compound  symmetry  case  theory  ionization potential (IP) [eV]
monoclinic PbCdOCl$_2$  P2$_1$/c  (010) facet, 6.0 Å film  BEEF-vdW  7.35
tetragonal Al$_2$BP$_2$As  I-4m2  (100) facet, 3.6 Å film  DFT-r2SCAN  5.34